C8H16Mn3N6O16(011) [P-1, No. 2], terminated by H over H, OH, OH, OH, ONH, CO and C3H, from the bulk band edges by r2SCAN+U+rVV10 → VBM depth below vacuum 5.2 eV
La2Rh2CuGe3 [Amm2], (001) surface, ending in La over Ge and Cu by r2SCAN → work function Φ 2.4 eV
ScNiSn [P-62m], dilute Nb solute by r2SCAN (remark: it replaces Sc) → solution enthalpy at the solid solubility limit 0.98 eV, solute relaxation volume -3.7 Å³ per solute atom
MoMg3N4 [Pmn21, No. 31], Mo-on-Mg antisite defect (Mo_Mg), Wyckoff 4b, (x, y, z) = (0.25, 0.33, 0.5) by r2SCAN with HSE06 band edges → no. of unpaired e⁻ (charge +4) 0.00, no. of unpaired e⁻ (charge +3) 1, no. of unpaired e⁻ (charge +2) 2, no. of unpaired e⁻ (charge +1) 1, no. of unpaired e⁻ (charge 0) 0.00
GaSr2BaO4F [I4/mcm, No. 140], Ga vacancy defect (v_Ga) by r2SCAN with HSE06 band edges → emission bandwidth at room temperature for electron capture by a center of charge -2 0.63 eV
Ag2SiTe3 [Cc, No. 9], Si vacancy defect (v_Si) by r2SCAN+rVV10 with HSE06 band edges → transition level ε(-/0) measured from the VBM 0.35 eV, transition level ε(-/0) measured down from the CBM 0.76 eV, transition level ε(2-/-) measured from the VBM 0.48 eV, transition level ε(2-/-) measured down from the CBM 0.63 eV
MnCrF4 [P21/c], (100) surface, ending in F over Mn, from the bulk band edges by HSE06 → VBM depth below vacuum 5.5 eV
wurtzite GaN, Li-Ge pair (Li_Ga–Ge_Ga) by HSE06 → pair binding energy for E_F at the VBM (positive if bound) 0.25 eV, pair binding energy for E_F at midgap (positive if bound) 1.03 eV, pair binding energy for E_F at the CBM (positive if bound) 1.03 eV, pair binding energy for neutral pair from neutral constituents (positive if bound) 3.26 eV
LaPS [Pnma, No. 62] by r2SCAN → V/N 23 Å^3/atom
CrNbP(100) [Pnma, No. 62], terminated by P over Cr by r2SCAN → work function Φ 4.6 eV
V4SrO10 [P-1, No. 2] by r2SCAN+U → total magnetic moment per atom 0.1 μ_B/atom
InHg2AgTe4(110) [I-42m, No. 121], terminated by half a plane of Hg2Te2 over AgInTe2 by r2SCAN+rVV10 → average surface stress (f_xx + f_yy)/2 (positive in tension) 0.2 N/m